First-principles data

compound, symmetry, system, functional, remark, mean electron effective mass [electron masses], measured
SNF3, Pnma, at 2 GPa, r2SCAN+D3(BJ), -, 0.78, -
Mg4ZnSe5 (magnesium zinc selenide), R3m, -, mTASK, -, 0.27, -
Lu2Bi4O9 (lutetium bismuth oxide), C2, using the La2Bi4O9 cell parameters, r2SCAN, -, 0.75, -
C4SeS5, Pc, pressurized to 2 GPa, rVV10, -, 0.82, -
Ca4As2HBr, R-3m, -, PBEsol+D3, -, 0.66, -
C9H11NO3, P1, -, LDA, -, 2.74, -
Sr3PbHf2O9 (strontium lead hafnium oxide), P-3m1, -, PBEsol, -, 0.46, -
tantalum(V) oxide (Ta2O5), C2/m, "ε_biax = -2.25% in the (010) plane, all other strains zero", HSE06, -, 0.69, -
BaCaY4O8 (barium calcium yttrium oxide), F-43m, -, PBEsol, -, 0.45, -
3R-MoS2, R3m, +4.5% shear strain between [1-100] and [0001], rev-vdW-DF2, doubtful, 0.65, "MoS2 (P63/mmc): electron mass = 0.85 m_e (approximate, electron-doped surface layer, density of order 1e13 cm-2, ARPES)"
SbB3N4, Cm, on the lattice of AlB3N4, HSE06, -, 0.59, -
GeH3F2NOS, P-1, at 0.5 GPa, r2SCAN+D3(BJ), doubtful, 0.80, -
BaLuCuTe3 (barium lutetium copper telluride), Cmcm, -, PBEsol, -, 0.47, -
In2AlN3 (indium aluminum nitride), P3m1, "uniaxial ε_[0001] = +1.5%, ε⊥ = 0", LDA, -, 0.07, -
C6H10S2, P2_1/c, (001) in-plane biaxial strain of -1.5%, r2SCAN+rVV10, doubtful, 0.76, -
Ba4Hf3O10 (barium hafnium oxide), I4/mmm, -1% strain applied along the [001] axis, PBEsol, -, 0.49, -